Simulation summary

At the rev-vdW-DF2 level, trigonal WMoSe₂Te₂ (space group P3m1) (+1.5% strain applied along the [11-20] axis) shows a directionally averaged hole effective mass (harmonic mean) of 1.074 m_0, a strain-induced change in total energy of 2.182 meV atom⁻¹ and a uniaxial normal stress (compression negative) of 2.048 GPa.

Experiment gives MgTi2O5 (Cmcm) a band gap of 3.6 eV (298 K). According to BLYP, karrooite (magnesium dititanate) (space group Cmcm) has a calculated lowest direct bandgap of 2.811 eV.

According to GGA-PBE, rhombohedral KGdSeTe (space group R3m) (under biaxial strain of +1.5% in the (0001) plane) has a net magnetization of 1.8 μB per atom.

At the LDA level, monoclinic Y₂GeSiO₇ (space group Cm) shows an electron effective mass m* of 0.47 m_0.